First-principles data

non-crystalline HfO2 with 6.7 surface OH groups per square nanometer, reaction C5H7O2* + H2O → Hacac + OH* at a full inhibitor layer of acetylacetone (enol) (bound by Hacac + OH* → C5H7O2* + H2O; 3.3 per nm²), surface cell area 1.19 nm² / HSE06-D3(BJ)//r2SCAN+rVV10 (remark: r2SCAN+rVV10 missed its lab check on layers' densities and losses; a lower path may exist; one patch of a glass that a learned potential made; the saddle may be that of another motion) / ETS − EIS, with the adsorbed state as initial state (IS): 2.02 eV / transition-state energy relative to the separated reactants: 1.22 eV
TiN(111) with a full monolayer of O at the next-layer N lattice sites and 1/3 ML H bonded to O, reaction Mo(PhEt)2 → Mo(PhEt)* + PhEt (Mo(PhEt)2 = bis(ethylbenzene)molybdenum), surface cell area 1.62 nm² / rev-vdW-DF2//r2SCAN+rVV10 (remark: r2SCAN+rVV10 missed its lab check on barriers; from a constrained structure, not a true saddle; its electronic state is in doubt) / ETS − EIS, with the adsorbed state as initial state (IS): 3.03 eV / transition-state energy relative to the separated reactants: 1.84 eV